Calculations on AlB2P2As in Imm2 (+0.5% biaxial strain in the (100) plane) with r2SCAN yield a mean atomic volume of 15.1 Å³/atom. With PET-MAD-S 1.6 (machine-learned potential), we obtain for intermetallic Ta5Pt in C2/m a mean atomic volume of 17.4 Å³/atom. With GFN1-xTB (tight binding), we obtain for rhombohedral WS2 (+2.4% equibiaxial strain in (0001)) (remark: doubtful: it relaxed to a cell whose proportions differ from the given one's by over 8%) a strain-induced change in total energy of 14.07 meV/atom and an avg. in-plane stress (+ = tension) of 5.322 GPa. Calculations on MgAg2SnS4 (magnesium silver tin sulfide) in P-42m with r2SCAN yield a hole effective mass mh* harmonically averaged over directions of 0.483 mₑ. With PBEsol, we obtain for cubic perovskite BaNbO3 in Pm-3m an electronic density of states near the Fermi level (within about 0.2 eV) of 0.243 states/eV per atom, an isotropic shear modulus μ (Hill approximation) of 96.59 GPa, a modulus of elasticity (Hill average) of 247.3 GPa, a c11 of 352.3 GPa, a c12 of 105.2 GPa and a c44 of 81.87 GPa. Calculations on La2OSeF2 in R-3m with r²SCAN+rVV10 yield a calculated band gap Eg of 3.04 eV. With LDA, we obtain for In2GaPSb2 in P-4m2 (remark: doubtful: it includes the strain energy of another functional's geometry) an enthalpy of formation of -0.11 eV atom⁻¹. Calculations on RbAlSi (rubidium aluminum silicide) in P-6m2 with PET-MAD-S 1.6 (machine-learned potential) yield a mean atomic volume of 30.1 Å³/atom. With r²SCAN+rVV10, we obtain for GeSb2S2Te2 in R3m a mean atomic volume of 27.1 Å³/atom. Calculations on Mg6HfO8 (magnesium hafnium oxide) in Fm-3m with r²SCAN+D3(BJ) (remark: without LO-TO splitting) yield a highest Γ-point phonon frequency of 703 cm-1. With AM05, we obtain for LiNO2 in Imm2 a calculated band gap Eg of 2.04 eV. With r2SCAN, we obtain for Rb4HClBr2 in P2/m ([001] axis strained uniaxially by -2%) a calculated direct band gap of 4.205 eV.